Crystal  Symmetry  Case  Method  Work function [eV]
W9Nb  P2/m  (101) facet  r2SCAN  4.3